| compound | symmetry | functional | result |
|---|---|---|---|
| SrLa3Mn4O12 | Im-3m | r²SCAN+U | average QTAIM atomic volume of Sr 15.7 Å^3; average QTAIM atomic volume of La 17.5 Å^3; average QTAIM atomic volume of Mn 6.9 Å^3; average QTAIM atomic volume of O 11.6 Å^3 |
| Sb2Si3O9 | No. 176 | r²SCAN+rVV10 | average QTAIM atomic volume of Sb 18.0 Å^3; average QTAIM atomic volume of Si 2.8 Å^3; average QTAIM atomic volume of O 15.7 Å^3 |
| RbGaS2 | C2/c | r²SCAN+rVV10 shifted to the HSE06 gap | refractive index along c* at a wavelength of 589 nm 2.11; n_b(589 nm) 2.13; refractive index n_a at 589 nm 2.13 |
| Fr2Pd3S4 | No. 69 | r²SCAN+rVV10 | electron effective mass m_n* (density of states) 3.8 m₀; effective DOS N_c (T = 300 K) 1.9e+20 cm⁻³; spacing of the two lowest CBs 0.17 eV; effective mass of a hole (m*_h) 3.9 m₀; hole DOS effective mass 3.2 m₀; effective valence band density of states (300 K) 1.4e+20 cm⁻³ |